- Nb$_{2}$BiAuO$_{6}$ (space group Pmm2, No. 25): PBEsol calculated energy band gap 0.72 eV
- tetragonal rutile SnO$_{2}$, biaxially strained by +3% in the (001) plane: GW (G0W0 from PBE) calculated energy band gap 2.40 eV; vs measured: SnO2 (P42/mnm): band gap 3.6 eV (n-type)